Computed values

Sr3Au4Al2 (C2/m) | DFT-r2SCAN | lattice parameter along the a axis: 11.64 Å | unit-cell parameter b: 4.599 Å | c lattice constant: 9.063 Å
(10-10)-oriented MgYPd4Sn2 surface (R-3m), 6.7 Å film | optPBE-vdW | E_vac − E_F: 4.04 eV